Computed values

Formula	Symmetry	Case	Theory	Remark	Result
CdMgTe<sub>2</sub>	Amm2, #38	-	r2SCAN	-	heat of formation -0.74 eV atom⁻¹
ZnHg<sub>2</sub>CdS<sub>4</sub>	I-42m, #121	-	PBEsol	-	hole effective mass (harmonic mean over directions) 0.126 mₑ; Hill shear modulus 19.78 GPa; E<sub>VRH</sub> 53.86 GPa; C<sub>11</sub> 80.48 GPa; C<sub>12</sub> 57.65 GPa
Fe<sub>2</sub>Ba<sub>2</sub>OSe<sub>2</sub>F<sub>2</sub>	I4/mmm, #139	-	r2SCAN	without LO-TO splitting	highest Γ-point phonon frequency 374 cm-1
ScLuCCl<sub>2</sub>	P2/m, #10	-	r2SCAN+D3(BJ)	-	average bond length from Lu to its 6 closest atoms 2.527 Å; average bond length from Sc to its 6 closest atoms 2.492 Å
Sn<sub>3</sub>SSe<sub>5</sub>	P3m1, #156	-	optPBE-vdW	-	hole effective mass (harmonic mean over directions) 0.557 mₑ
CoIrRuNb	Pmmm, #47	+1.6% biaxial strain in the (001) plane	r2SCAN	-	density of states within about 0.2 eV of the Fermi energy 0.775 states/eV per atom; Fermi-surface average of v<sub>F</sub> 4.256 10⁵ m/s; elastic strain energy 9.999 meV/atom; mean in-plane stress (negative in compression) 6.970 GPa
Rb2KTlBr4	P2/m	-	MACE-MPA-0 (machine-learned potential)	-	volume per atom 40.4 Å³ per atom
LiBa2AgBi2	P-6m2	-	PET-OMAD-S+D3(BJ) (machine-learned potential)	-	min. optical phonon freq. at Γ (imag. as negative) 30.04 cm-1
LiCd2InTeSe3	Cm	-	PBEsol	-	volume per atom 28.4 Å³ per atom
BiRb<sub>2</sub>CsF<sub>6</sub>	R3, #146	-	HSE06	-	calculated E<sub>gap</sub> 6.24 eV
TiP2S6	R3	-	SCAN0	-	calculated E<sub>gap</sub> 3.15 eV
CuAg<sub>2</sub>Mo<sub>2</sub>	I4mm, #107	at 4 GPa	r2SCAN+SOC	-	volume per atom 14.9 Å³ per atom
ZnCu<sub>2</sub>SiSSe<sub>3</sub>	Cm, #8	+1.6% biaxial strain in the (001) plane	r2SCAN	-	elastic strain energy 2.891 meV/atom; mean in-plane stress (negative in compression) 1.408 GPa
ZnWNbTa	I4/mmm, #139	-	HSE06	-	density of states within about 0.4 eV of the Fermi energy 0.347 states/eV per atom; Hill shear modulus 96.58 GPa; E<sub>VRH</sub> 248.9 GPa; highest Gamma-point phonon wavenumber of the calculated cell 234.2 cm-1; ΔH<sub>mix</sub> relative to Nb<sub>2</sub>WZn (P4/mmm) and Ta<sub>2</sub>WZn (P4/mmm) -0.027 meV/atom; polycrystalline Poisson's ratio ν (Hill average) 0.289
Ba4Ge3O10	I4/mmm	-	PET-MAD-S 1.6+D3(BJ) (machine-learned potential)	-	min. optical phonon freq. at Γ (imag. as negative) 68.41 cm-1
Ti<sub>2</sub>WTa<sub>2</sub>	I4mm, #107	-	PBEsol	-	ρλ figure of merit for c-axis transport 9.419 10⁻¹⁶ Ω m²